When the (010) facet of LiMg$_3$Pb$_2$ (space group Ibam) is calculated with r2SCAN meta-GGA, the surface energy σ is 0.46 J/m².
We ran r2SCAN meta-GGA on the (101) facet of YAlSe$_3$ (space group Pm) and found that its surface energy σ is 0.39 J/m².